First-principles data

formula & space group & case & method & remark & calculated band gap [eV] \\
\hline
Mn3ReO8 & P-3m1 & - & hybrid DFT (HSE06) & - & 0.96 \\
VSiO$_3$ & R-3 & - & r2SCAN+U & - & 3.59 \\
TiSi$_7$C$_8$ & P3m1 & - & evGW0 & - & 3.27 \\
MnAu2Sn3 & R3m & - & DFT (r2SCAN) & - & 0.00 \\
Sc$_2$CHF & P3m1 & - & hybrid DFT (HSE06) & - & 1.96 \\
Ba$_3$Ir$_2$O$_9$ & R-3c & - & hybrid DFT (HSE06) & - & 2.35 \\
La$_5$Ni$_2$As & P2$_1$/m & NM calculation & DFT (r2SCAN) & - & 0.00 \\
Ge$_3$O$_5$ & Pmn2$_1$ & - & DFT (r2SCAN) & - & 2.13 \\
Li$_2$Ti$_2$Tc$_2$O$_9$ & P-3c1 & - & DFT (r2SCAN) & - & 1.91 \\
WMo2N3 & P63mc & - & DFT (r2SCAN) & - & 0.00 \\
LiCaNdF$_6$ & P3 & - & DFT (r2SCAN) & 4f levels left out & 8.88 \\
BiGaTiS5 & P3 & - & r2SCAN+rVV10 & - & 0.00 \\